First-principles data

Measurements on TiBe1.5Cu0.5 (alloy, Fd-3m) find a saturation moment per atom of 0.08 μB (from spontaneous magnetization). When Ti2CuBe3 in R-3m is calculated with LDA, the net magnetization is 0.32 μ_B/atom. When MgThO3 in Pnma (non-spin-polarized) is calculated with r2SCAN+U, the volumetric mass density is 8.21 g cm⁻³. When Y3Fe7Ni2 in R-3m is calculated with r2SCAN, the largest atom-resolved magnetic moment is 2.71 Bohr magnetons, the net magnetization is 1.00 T, the magnitude of the spin polarisation of the Fermi-level density of states is 48 % and the energy change from FM to the most stable non-FM ordering is 8 meV per magnetic atom. We ran r2SCAN on Mn10Al11Si9 in P4 and found that its formation enthalpy is -0.29 eV per atom.